Simulation summary

GGA-PBE gives the (10-10) surface plane of wurtzite gallium arsenide (space group P6_3mc, No. 186) (10.5 Å film) a surface energy σ of 0.48 J m-2. In experiments on GaAs (F-43m), the surface energy is 0.73 J/m² (single crystal, (110) face, indentation bend fracture).
DFT-LDA gives the (10-11) surface plane of CaAl2Si2-type BaCd2As2 (13.9 Å film) (remark: doubtful: it includes the strain energy of another functional's geometry) a surface energy σ of 0.83 J m-2.
r²SCAN predicts that the (100) surface of InGa4As5 (space group I-4) (9.1 Å film) (remark: doubtful: it includes the strain energy of another functional's geometry) has a surface energy σ of 1.06 J m-2.
optB88-vdW gives the (010) surface plane of orthorhombic WNbO4 (space group Cmmm, No. 65) (14.1 Å film) (remark: doubtful: it includes the strain energy of another functional's geometry) a surface energy σ of 1.40 J m-2.
SevenNet-l3i5 (machine-learned potential) gives the (11-20) surface plane of rhombohedral Al2CTe (space group R3m, No. 160) (9.0 Å film) a surface energy σ of 0.51 J m-2.
DFT-LDA gives the (11-20) surface plane of rhombohedral InAlAsSb (space group R3m, No. 160) (3.9 Å film) (remark: doubtful: it includes the strain energy of another functional's geometry) a surface energy σ of 0.40 J m-2.
DFT-LDA gives the (11-20) surface plane of trigonal K2Sn2CTe (space group P3m1, No. 156) (3.8 Å film) (remark: doubtful: it includes the strain energy of another functional's geometry) a surface energy σ of 0.32 J m-2.
EAM (force field) predicts that the (11-20) surface plane of rhombohedral AlCu (space group R-3m, No. 166) (8.2 Å film) has a surface energy σ of 1.43 J m-2.
EAM (force field) gives the (110) surface plane of tetragonal TiMoFe2 (space group P4/mmm, No. 123) (8.3 Å film) a surface energy σ of 1.98 J m-2.
GGA-PBE predicts that the (010) surface plane of orthorhombic Nb2O5 (niobium pentoxide) (space group Pmmn, No. 59) (19.3 Å film) (remark: doubtful: it includes the strain energy of another functional's geometry) has a surface energy σ of 0.51 J m-2.
SevenNet-l3i5 (machine-learned potential) predicts that the (100) surface plane of monoclinic Mg3Zn2O5 (space group C2/m, No. 12) (8.7 Å film) has a surface energy σ of 2.18 J m-2.
PET-MAD-S 1.6+D3(BJ) (machine-learned potential) gives the (111) surface plane of cesium tin(IV) iodide double perovskite (6.7 Å film) a surface energy σ of 0.14 J m-2.
SevenNet-l3i5 (machine-learned potential) gives the (11-20) surface of In2NP (space group R3m) (3.8 Å film) a surface energy σ of 0.43 J m-2.
r²SCAN gives the (101) surface plane of argutite (germanium dioxide) (4.8 Å film) a surface energy σ of 1.23 J m-2.
vdW-DF-cx gives the (110) surface plane of tetragonal SrSi2 (strontium disilicide) (space group I4_1/amd, No. 141) (4.6 Å film) (remark: doubtful: it includes the strain energy of another functional's geometry) a surface energy σ of 0.90 J m-2.
GGA-PBE predicts that the (11-20) surface plane of rhombohedral Ga5P3As2 (space group R3m, No. 160) (4.0 Å film) has a surface energy σ of 0.50 J m-2.